Simulation summary

crystal	space group	case	functional	remark	result
CdHg4SeTe4	R-3m	-	r²SCAN+D3(BJ)	-	computed band gap 0.0 eV
Nb3Ni20C6	Fm-3m	-	GGA-PBE	-	ΔHf 0.0 eV per atom
In5GaSbBi5	Pmm2	+2% uniaxial deformation along [010]	PBE+D3(BJ)	-	unit-cell edge length a 4.844 Å; lattice constant b 4.974 Å; lattice parameter c 14.26 Å; mass density 8.753 g/cm³; average nearest-neighbour interatomic distance 3.087 Å; minimum first-shell coordination distance d_min of Bi 3.057 Å
Sr4RhTaO8	C2/m	-	GGA-PBE	-	cell volume per atom 15 Å³ per atom
ordered Ge0.25Si0.75O2	C2	+0.8% isotropic strain within the (001) plane	PBE+D3(BJ)	-	directionally averaged hole effective mass (harmonic mean) 2.362 m_0
Mg2CdO3	Immm	-	GGA-PBE	-	computed band gap 1.6 eV
ordered PbS0.5Se0.5	-	2D sheet, uniaxially strained in-plane by +1%, normal to a shortest lattice vector	GGA-PBEsol	doubtful	E(ε) − E(0) 0.517 meV/atom; uniaxial stress as force per unit width (positive for tension) 0.324 N/m
TiPdSi	F222	keeping the TiGeSi lattice	r²SCAN	-	DOS within ~0.2 eV of EF 0.670 states/eV per atom